Calculated properties

DFT-LDA gives Li₂NbSe₂ [P4̄m2] (under biaxial strain of +1.6% in the (001) plane) an electronic density of states near the Fermi level (within about 0.2 eV) of 0.766 states/eV per atom. LAK gives Ag3Sb [Pmm2] (+1.6% uniaxial strain along [100]) an electronic density of states near the Fermi level (within about 0.2 eV) of 0.277 states/eV per atom and a mean Fermi speed of 9.136 10⁵ m/s. LAK predicts that Pb2BiTaO6 [P4/mmm] has an electronic density of states near the Fermi level (within about 0.2 eV) of 0.158 states/eV per atom. DFT-LDA gives 1T-TiSe2 [P-3m1] (+1% biaxial strain in the (0001) plane, other dimensions held) an electronic density of states near the Fermi level (within about 0.2 eV) of 0.322 states/eV per atom and a mean Fermi speed of 4.038 10⁵ m/s. PBEsol+SOC gives AsPb₄ [I4/mmm] an electronic density of states near the Fermi level (within about 0.2 eV) of 0.511 states/eV per atom. revTPSS gives CNNbV [R3m] (same cell size and shape as TaNbCN) an electronic density of states near the Fermi level (within about 0.2 eV) of 0.475 states/eV per atom and a mean Fermi speed of 4.146 10⁵ m/s. GGA-PBE predicts that HfN₂Nb [P6̄m2] (under biaxial strain of +1.5% in the (0001) plane) has an electronic density of states near the Fermi level (within about 0.2 eV) of 0.406 states/eV per atom, a mean Fermi speed of 4.268 10⁵ m/s, a strain energy of 9.433 meV atom⁻¹ and a mean in-plane stress σ∥ (positive = tensile) of 8.718 GPa. GGA-PBEsol predicts that AsLiSe₂ [P4/mmm] (remark: doubtful) has an electronic density of states near the Fermi level (within about 0.2 eV) of 0.194 states/eV per atom, a mean Fermi speed of 3.769 10⁵ m/s and a ΔE (vs. C2/m phase) of 60.64 meV atom⁻¹. GGA-PBEsol predicts that In₂LiSn [Fm3̄m] has an electronic density of states near the Fermi level (within about 0.2 eV) of 0.644 states/eV per atom. r²SCAN gives BrMgN₃Zr₂ [P4/mmm] an electronic density of states near the Fermi level (within about 0.2 eV) of 0.160 states/eV per atom, an arithmetic mean of the Voigt and Reuss shear moduli of 70.56 GPa, an aggregate Young's modulus Y (VRH) of 182.6 GPa, a c11 of 353.4 GPa, a c12 of 85.73 GPa and a c13 of 50.57 GPa. GGA-PBE predicts that CoPdSi₂ [P2₁] (under biaxial strain of -0.8% in the (001) plane) has an electronic density of states near the Fermi level (within about 0.2 eV) of 0.436 states/eV per atom, a strain energy of 0.987 meV atom⁻¹ and a mean in-plane stress σ∥ (positive = tensile) of -1.522 GPa. LDA+U predicts that CrF₄In [P4̄3m] (same cell size and shape as InTiF₄) has an electronic density of states near the Fermi level (within about 0.2 eV) of 0.995 states/eV per atom, a spin polarization near the Fermi level of 100 % and a largest local spin magnetic moment μ_spin of 2.935 Bohr magnetons.